Simulation summary

| Formula | Case | Method | Remark | Result |
|---|---|---|---|---|
| substrate-free ZrO2 film 2 cation layers thick, cut parallel to the (110) plane of the tetragonal P42/nmc crystal | indexed on a 3.6 × 3.6 × 5.2 Å cell, with 2 H2O taken up on each face per 26 Å² cell | HSE06 on r²SCAN+rVV10 geometries | the same calculation in r2SCAN+rVV10 missed its lab check; the bare film was held to its symmetry | energy change from the bare film (per H2O taken up, negative if favorable) -2.248 eV |
| freestanding (011)-oriented HfO2 thin film 8 cation layers thick, cut from the ferroelectric orthorhombic Pca2_1 phase | polar axis c, with 2 H2O taken up on each face and 1 × (H⁺ taken off on the positive face and H⁺ added on the negative face) per 37 Å² cell | LDA on r²SCAN+rVV10 geometries | not checked against measurements; rough, as the bare film leaves this phase | energy change from the bare film (per cell, taking up H2O, negative if favorable) -6.736 eV |